Computed values

barium selenite (BaSeO3) (R3m, No. 160) was studied in r²SCAN, where its ε(0) equals 13.1.
Within r2SCAN+U, with HSE06's ε∞, nickel metavanadate (NiV2O6) (P2_1/c, No. 14) is found to have an ε(0) of 23.4.
Within r²SCAN, calcium metaborate (CaB2O4) (Pbcn, No. 60) is found to have an ε(0) of 7.3.
Within HSE06, Li3 Lu4 Na3 O9 (R3m, No. 160) is found to have an ε(0) of 17.9.
Within r2SCANh, F5 N1 W1 Zn1 (P4, No. 75) is found to have an ε(0) of 6.8.
Within r2SCANh, Sn3GeS4 (R3) is found to have an ε(0) of 14.8.
Within r²SCAN, CaAlO(BO3) (C2/c) is found to have an ε(0) of 6.8.
Within r²SCAN, zinc silicate-III is found to have an ε(0) of 6.5. In the lab, Zn2SiO4 (willemite, R-3) shows a static permittivity of 6.6 (ceramic, at microwave frequency).
Within HSE06, molybdenum trioxide (MoO3) (P6_3, No. 173) is found to have an ε(0) of 13.2. Experimentally, MoO3 (Pnma) has a static permittivity of 18 (298 K, at 1-40 kHz).
Within r2SCAN+U, Cu1 Mg1 Na1 O4 Ti1 (P2_1/m, No. 11) is found to have an ε(0) of 36.3.
Ag1 Au4 Cl1 I4 (I2_12_12_1, No. 24) was studied in HSEsol, where its ε(0) equals 6.4.
Al1 In1 Sb2 (I-42d, No. 122) was studied in r2SCAN+rVV10, where its ε(0) equals 13.8.